First-principles data

Task: estimate the r2SCAN+rVV10 + transition-state theory with a kT/h prefactor result for a Si dangling bond with back-bonds to two Si and one O near the interface between SiO$_{2}$ and Si$_{0.75}$Ge$_{0.25}$(001) pseudomorphic to Si (0.7 Å into the Si0.75Ge0.25 from interface 2, total charge 0, reaction: Si• + H2O → Si-OH + H) (remark: one path at one site in one model; the bonds that change differ from those named; the released atom ends up bonded, not free; only one step of a longer route, starting from an intermediate; not checked against measurements).
Answer: log10 k$_{r}$ (s⁻¹, ZPE-corrected, T = 125 °C) 0.5 and log10 k$_{r}$ (s⁻¹, ZPE-corrected, T = 400 °C) 5.8

Q: What does r2SCAN + transition-state theory with a kT/h prefactor give for an O vacancy near the interface of HfO2 on GaN(0001) (0.8 Å into the amorphous HfO2 from interface 1, the Ga face, (0001), of GaN against HfO2, total charge +2, reaction: H in the O vacancy + H on a nearby anion → the vacancy + H2) (remark: one path at one site in one model; may include a change elsewhere in the stack; not checked against measurements)?
A: The log10 k$_{r}$ (s⁻¹, ZPE-corrected, T = 125 °C) is 9.7 and the log10 k$_{r}$ (s⁻¹, ZPE-corrected, T = 400 °C) is 11.3.